Simulation summary

At the r²SCAN+rVV10 level, an Al atom (in AlClHO; bonded to O and Cl, and to 2 O of the surface) of the adsorbed product of the step O-AlCl2* + H2O → O-AlCl(OH)* + HCl (earlier: AlCl3 monomer binds at O-H and loses Cl as HCl) on a-InGaZnO₄ (6.9 OH/nm²) (surface coverage 0.86 nm⁻²) (remark: one small patch, and a learned potential made the glass; the surface is metastable, as it has a lower form; the product may have lower forms) shows an interatomic distance between bonded Al and O atoms of 1.79 Å, an interatomic distance between bonded Al and Cl atoms of 2.11 Å, a minimum Al–O bond distance to the substrate of 1.73 Å, a maximum bond length r_max(Al–O_surf) of 1.80 Å and a perpendicular height above the outermost heavy atom of the adsorbate-free substrate of 0.6 Å.
According to r²SCAN+rVV10, an Al atom (in C4H9AlO; bonded to O and C, and to 2 O of the surface) of the adsorbed product of the step O-AlMe(OiPr)* + H → O-Al(OiPr)(CH2)* + H2 (earlier: AlMe2(OiPr) monomer binds at O-H and loses Me as CH4) on (101) surface of α-cristobalite SiO₂ with a single-silanol density of 4.9 nm⁻² (surface coverage 0.61 nm⁻²) (remark: the product may have lower forms) has an interatomic distance between bonded Al and O atoms of 1.73 Å, an interatomic distance between bonded Al and C atoms of 1.93 Å, a minimum Al–O bond distance to the substrate of 1.72 Å, a maximum bond length r_max(Al–O_surf) of 1.98 Å and a perpendicular height above the outermost heavy atom of the adsorbate-free substrate of 0.9 Å.
According to r²SCAN+rVV10, a surface Al atom (bonded to 3 O and H; 0.3 Å above the adsorbate-free surface's top heavy atom) beside intact adsorbed SiHMe3 on clean α-Al₂O₃(0001) slab (surface coverage 0.73 nm⁻²) (remark: at best metastable, as a reacted form is lower) has an interatomic distance between bonded Al and O atoms of 1.71 Å and an interatomic distance between bonded Al and H atoms of 1.79 Å.
According to r²SCAN+rVV10, an Al atom (in C5H13AlO; bonded to O and 2 C, and to Ge of the surface) of reacted AlMe2(OiPr) (inserted into a surface Ge-Si bond) on Si0.5Ge0.5(100)-(2×1), with one H on each dimer atom (coverage 0.82 per nm²) (remark: one random arrangement of the alloy; other products may be lower) has an interatomic distance between bonded Al and O atoms of 1.92 Å, an interatomic distance between bonded Al and C atoms of 1.97 Å, a d(Al–Ge_surf) of 2.52 Å and a perpendicular height above the outermost heavy atom of the adsorbate-free substrate of 2.2 Å.
At the r²SCAN+rVV10 level, an Al atom (bonded to O and 2 C, and to 2 Mo of the surface) of intact adsorbed AlMe2(OiPr) on adsorbate-free Mo (110) facet (surface coverage 0.89 nm⁻²) (remark: at best metastable, as a reacted form is lower) shows an interatomic distance between bonded Al and O atoms of 1.89 Å, a minimum Al–C bond length of 1.97 Å, a longest Al–C bond length of 2.08 Å, a minimum Al–Mo bond distance to the substrate of 2.66 Å, a maximum bond length r_max(Al–Mo_surf) of 2.84 Å and a perpendicular height above the outermost heavy atom of the adsorbate-free substrate of 2.3 Å.
According to r²SCAN+rVV10, an Al atom (in C5H13AlO; bonded to O and 2 C, and to Si of the surface) of reacted AlMe2(OiPr) (inserted into a surface Si-Si bond) on hydrogen-passivated Si(100)-2×1 surface with a single H on every dimer atom (surface coverage 0.85 nm⁻²) (remark: other products may be lower) has an interatomic distance between bonded Al and O atoms of 1.92 Å, an interatomic distance between bonded Al and C atoms of 1.97 Å, a d(Al–Si_surf) of 2.50 Å and a perpendicular height above the outermost heavy atom of the adsorbate-free substrate of 2.2 Å.
At the HSE06 at r²SCAN's lattice level, an aluminum–aluminum defect pair (Al(Si)–Al(Si)) in sinoite (Si₂N₂O) (q = -1, point group C1) shows an Al–O bond length at the defect of 1.697 Å.